DFT results

WMo₂Se₆ (P6̄m2, hexagonal), -1.5% biaxial strain in the (0001) plane by HSE06+D3 -> calculated minimum direct band gap 2.029 eV, energy difference ΔE with respect to the unstrained lattice 7.290 meV atom⁻¹, mean in-plane stress σ∥ (positive = tensile) -3.737 GPa
NaHg₂GaS₄ (C2, monoclinic) by PET-OMat-S (machine-learned potential) -> average volume per atom 25.5 Å³/atom
HfNi₂Al₅ (I4/mmm, tetragonal), -4.5% biaxial strain in the (001) plane by PBEsol -> D(E) averaged from about 0.2 eV below to about 0.2 eV above EF 0.265 states/eV per atom, energy difference ΔE with respect to the unstrained lattice 50.98 meV atom⁻¹, mean in-plane stress σ∥ (positive = tensile) -13.60 GPa
Y₂NBi (P4/nmm, tetragonal) by PET-MAD-S 1.6 (machine-learned potential) -> average volume per atom 23.3 Å³/atom